DFT results

compound	space group	functional	electronic permittivity behind the polarons
Be2AlAsSe2	Pmn21	perturbation theory for the dielectric response (r2SCAN)	6.42
Zn2P2S6	#12	perturbation theory for the dielectric response (r2SCAN)	6.05
Mg5Sb2Br4	#5	perturbation theory for the dielectric response (r2SCAN)	4.43
NbOIBr	#5	perturbation theory for the dielectric response (r2SCAN)	6.46
Zn3SbBr3	#160	perturbation theory for the dielectric response (r2SCAN)	5.69
K3TaTe2Se2	#42	perturbation theory for the dielectric response (r2SCAN)	4.48
BiI2Br	#12	perturbation theory for the dielectric response (r2SCAN)	6.11
Be2AlTe2Cl3	#5	perturbation theory for the dielectric response (r2SCAN)	4.07
LiCd2SbI2	#119	perturbation theory for the dielectric response (r2SCAN)	5.85
Ba2MgP2	#72	perturbation theory for the dielectric response (r2SCAN)	7.62
Zn2GeSe4	#82	perturbation theory for the dielectric response (r2SCAN)	7.29
Hg2SnSe4	#82	perturbation theory for the dielectric response (r2SCAN)	9.54
vacancy-ordered double perovskite Rb2HfBr6	-	perturbation theory for the dielectric response (r2SCAN)	3.31
KGeIF2	#11	perturbation theory for the dielectric response (r2SCAN)	3.15
Zn2SnSe4	I-4	perturbation theory for the dielectric response (r2SCAN)	7.27
LaTeCl	#129	perturbation theory for the dielectric response (r2SCAN)	7.50